r2SCAN+rVV10 on rev-vdW-DF2 geometries gives an ordered monolayer of the thiol C6HF5S (R-SH → RS* + H*, R = pentafluorophenyl, H* on a surface anion) on bare wurtzite ZnO(10-10) (remark: this kind of calculation missed its lab check) a grafting density σ with minimum energy per molecule (σ = 2.39, 2.98 or 3.98) of 2.98 molecules/nm². optB88-vdW on rev-vdW-DF2 geometries predicts that an ordered monolayer of the amine C6H7N (R-NH2 → RNH2*, R = phenyl) on bare CoSi2(111), ending in a Si-Co-Si trilayer (remark: this kind of calculation missed its lab check; at one density or more, not every molecule is bonded to the surface) has a more stable of the coverages 3.28 and 4.1 by energy per molecule of 3.28 molecules/nm².